First-principles data

Formula	Case	Functional	Remark	Result
Ir ad-cluster of 2 atoms on Si(110) with full H termination, one H to each top Si atom	most stable isomer identified, with any surface reaction	DFT (PBEsol)	the same calculation in r2SCAN+rVV10 missed its lab check; it reacts with the surface, and a lower structure may well be missing	energy gain per atom on clustering of isolated adatoms (positive if clustering is favorable) 0.82 eV; formation energy per metal atom (reference: bulk metal) 0.90 eV; energy released per atom on forming the adsorbed cluster from free gas-phase atoms (positive if exothermic) 7.47 eV
In_4 cluster on α-cristobalite SiO2(101) functionalized with F at 4.9 per nm²	lowest-energy isomer identified, without surface reaction	r²SCAN+rVV10	this method missed its lab check	energy gain per atom on clustering of isolated adatoms (positive if clustering is favorable) 1.11 eV; energy released per atom on forming the adsorbed cluster from free gas-phase atoms (positive if exothermic) 1.40 eV; reaction energy for dissociation into adsorbed fragments of 2 and 2 atoms 2.04 eV
a 3-atom Pt cluster on Ti(0001)	lowest form found, unreacted with the surface	RPBE	the same calculation in r2SCAN+rVV10 missed its lab check; the slab's magnetism may be an artefact	energy gain per atom on clustering of isolated adatoms (positive if clustering is favorable) -0.05 eV; energy required to detach a single atom from the cluster onto the bare surface as an isolated adatom -0.05 eV; formation energy per metal atom (reference: bulk metal) -1.69 eV; energy released per atom on forming the adsorbed cluster from free gas-phase atoms (positive if exothermic) 6.52 eV
W_2 on clean RuO2(110)	most stable isomer identified, with any surface reaction	r²SCAN+rVV10	this method missed its lab check; it reacts with the surface, and a lower structure may well be missing; the slab's magnetism may be an artefact	energy gain per atom on clustering of isolated adatoms (positive if clustering is favorable) -1.29 eV; formation energy per metal atom (reference: bulk metal) -0.21 eV; energy released per atom on forming the adsorbed cluster from free gas-phase atoms (positive if exothermic) 8.56 eV
Pt_6 adsorbed on O-for-N substituted TiN(111) (the next N layer fully replaced by O)	lowest-energy isomer identified, without surface reaction	DFT (PBEsol)	the same calculation in r2SCAN+rVV10 missed its lab check; a larger cell may hold a lower, longer shape; rests on an intact structure that is metastable against reacting with the surface; an idealized termination	energy gain per atom on clustering of isolated adatoms (positive if clustering is favorable) 2.17 eV; energy required to detach a single atom from the cluster onto the bare surface as an isolated adatom 3.09 eV; formation energy per metal atom (reference: bulk metal) 2.22 eV; reaction energy for dissociation into adsorbed fragments of 4 and 2 atoms 3.90 eV; reaction energy for dissociation into adsorbed fragments of 3 and 3 atoms 3.27 eV
a 4-atom Ni cluster on bare GaN(10-10)	lowest form found, unreacted with the surface	rev-vdW-DF2	the same calculation in r2SCAN+rVV10 missed its lab check	energy gain per atom on clustering of isolated adatoms (positive if clustering is favorable) 0.66 eV; energy required to detach a single atom from the cluster onto the bare surface as an isolated adatom 0.82 eV; formation energy per metal atom (reference: bulk metal) 1.19 eV; reaction energy for dissociation into adsorbed fragments of 2 and 2 atoms 0.74 eV
Cu_4 on unpassivated Ge(100) p(2×2) (buckled-dimer reconstruction)	lowest-energy isomer identified, without surface reaction	HSE06+D3(BJ)//r²SCAN+rVV10	the same calculation in r2SCAN+rVV10 missed its lab check; an atom lies within the surface; includes the cost of raising sunken adatoms to the surface	energy gain per atom on clustering of isolated adatoms (positive if clustering is favorable) 0.36 eV
clean distorted cubic TaN(100) surface with an adsorbed Ti_4 cluster	lowest-energy isomer identified, without surface reaction	r²SCAN+rVV10	this method missed its lab check; rests on an intact structure that is metastable against reacting with the surface; the slab's magnetism may be an artefact; a soft, vacancy-free slab, unlike the real crystal	energy gain per atom on clustering of isolated adatoms (positive if clustering is favorable) 0.97 eV; energy required to detach a single atom from the cluster onto the bare surface as an isolated adatom 1.90 eV; formation energy per metal atom (reference: bulk metal) 0.45 eV; energy released per atom on forming the adsorbed cluster from free gas-phase atoms (positive if exothermic) 4.42 eV; reaction energy for dissociation into adsorbed fragments of 2 and 2 atoms 1.72 eV
3-atom W cluster on the Cu(100) surface	lowest-energy isomer identified, without surface reaction	DFT (PBEsol)	the same calculation in r2SCAN+rVV10 missed its lab check	energy gain per atom on clustering of isolated adatoms (positive if clustering is favorable) 2.26 eV; energy required to detach a single atom from the cluster onto the bare surface as an isolated adatom 3.21 eV; formation energy per metal atom (reference: bulk metal) 2.73 eV; energy released per atom on forming the adsorbed cluster from free gas-phase atoms (positive if exothermic) 6.41 eV
Sb_3 on tetragonal W2N (β-Mo2N type), clean (001) surface	lowest-energy isomer identified, without surface reaction	RPBE	the same calculation in r2SCAN+rVV10 missed its lab check; the surface is metastable, as it has a lower form	energy gain per atom on clustering of isolated adatoms (positive if clustering is favorable) -0.75 eV; energy required to detach a single atom from the cluster onto the bare surface as an isolated adatom -0.17 eV; energy released per atom on forming the adsorbed cluster from free gas-phase atoms (positive if exothermic) 3.44 eV
a 6-atom Pt cluster on Al(111)	lowest form found, unreacted with the surface	r²SCAN+rVV10	this method missed its lab check; a larger cell may hold a lower, longer shape; rests on an intact structure that is metastable against reacting with the surface	energy gain per atom on clustering of isolated adatoms (positive if clustering is favorable) 0.13 eV; energy required to detach a single atom from the cluster onto the bare surface as an isolated adatom 0.06 eV; formation energy per metal atom (reference: bulk metal) -0.44 eV; energy released per atom on forming the adsorbed cluster from free gas-phase atoms (positive if exothermic) 6.55 eV; reaction energy for dissociation into adsorbed fragments of 4 and 2 atoms 0.20 eV; reaction energy for dissociation into adsorbed fragments of 3 and 3 atoms -0.20 eV
supported Ag_3 cluster on SiC(0001) (4H polytype, one terminal H on every top Si site)	lowest-energy isomer identified, without surface reaction	r²SCAN+rVV10	this method missed its lab check	energy gain per atom on clustering of isolated adatoms (positive if clustering is favorable) 0.90 eV; energy required to detach a single atom from the cluster onto the bare surface as an isolated adatom 1.03 eV; formation energy per metal atom (reference: bulk metal) 1.90 eV; energy released per atom on forming the adsorbed cluster from free gas-phase atoms (positive if exothermic) 1.27 eV